Calculated properties

N12 predicts that Hf4TiMo in Amm2 has a density of states N(E) averaged over approximately E_F ± 0.2 eV of 1.355 states/eV per atom.
DFT (r2SCAN) gives VPt3 in Pmmn (on the lattice of NbPt3) a density of states N(E) averaged over approximately E_F ± 0.2 eV of 0.888 states/eV per atom.
DFT (LDA) predicts that W6PtRh in P4/mmm has a density of states N(E) averaged over approximately E_F ± 0.2 eV of 0.904 states/eV per atom.
DFT-PBEsol predicts that MgCdHg4P4 in C2/m has a density of states N(E) averaged over approximately E_F ± 0.2 eV of 0.245 states/eV per atom.